- Bi6TeSe5 (P3m1), neutral missing Se atom (v_Se) (site 5 of 5), 36-atom cell, from the pure elements: PBE+D3(BJ) E_f 1.77 eV
- CdSe (Fm-3m), (001) surface, 11.3 Å film: DFT-PBEsol E_surf 0.31 J/m2
- rhombohedral LaAlO3 (R-3c): SevenNet-0 (machine-learned potential) ΔHf -3.34 eV/atom; vs measured: formation enthalpy -1801.6 kJ/mol (perovskite, 298 K)
- CsCl-type CsBr (Pm-3m), Se substituting for Br, 1 in 16: PBE+D3 net spin magnetisation per cell 1 Bohr magnetons, maximum site-projected spin moment 0.337 Bohr magnetons
- Pt2SSe3 (P3m1), neutral Se-on-S antisite, 24-atom cell: optB88-vdW density of electronic states g(E) within roughly 0.4 eV on either side of the Fermi level 0.235 states/eV per atom
- CuAu-ordered InGaSb2 (P-4m2): PBE0 (remark: doubtful: it includes the strain energy of another functional's geometry) mixing energy relative to InSb and GaSb in the F-43m structure 18.81 meV/atom
- ordered NiGaS2Br1.5Cl0.5, sheet: DFT-r2SCAN theoretical Eg 0.00 eV
- ZrWO4 (Pc): DFT-PBEsol (remark: doubtful: the cell and its end members may not have kept one structure) mixing energy relative to ZrO2 and WO2 in the P21/c structure 53.80 meV/atom